Simulation summary

SevenNet-l3i5 (machine-learned potential) predicts that Cs2RhF4Cl2 (I4/mmm) has a wavenumber of the lowest-lying optical phonon at the Brillouin zone centre (negative if imaginary) of -34.11 cm-1.

r2SCAN+rVV10 predicts that the ordered PbS0.5Se0.25Te0.25(10-10) surface (R-3m) (5.0 Å thin film) has a specific surface energy of 0.42 J m⁻².

HSE06 predicts that a neutral O interstitial (O_i) in MgMnO2 (P21/m) (cell size N_atoms = 32) has a calculated largest energy gap near the Fermi level of 3.688 eV, a calculated energy separation between the highest filled and lowest empty states of 3.688 eV, a total spin magnetic moment of the cell of 0.000 Bohr magnetons and a maximum atom-resolved spin moment of 4.520 Bohr magnetons.

MACE-MPA-0 (machine-learned potential) gives Ca2RuIrO6 (C2/m) a Debye temperature (elastic) of 454.3 K.

r2SCAN predicts that GaTaO4 (Pna21) has a calculated minimum direct band gap of 3.803 eV.

N12 gives B on the C site (B_C) (next to 2 Ta and 4 Ti) in TaTi3C4 (Pm-3m) (substituted fraction x = 1/16) a near-Fermi-level density of states (DOS, window half-width ≈ 0.4 eV) of 0.249 states/eV per atom.

WC predicts that the TlCoCl3(10-10) surface (P63/mmc) (17.6 Å thin film) (remark: doubtful: it includes the strain energy of another functional's geometry) has a specific surface energy of 0.12 J m⁻².

LAK gives Ge on the C site (Ge_C) in V2AlC MAX phase (P63/mmc) (substituted fraction x = 1/8) a near-Fermi-level density of states (DOS, window half-width ≈ 0.4 eV) of 0.588 states/eV per atom.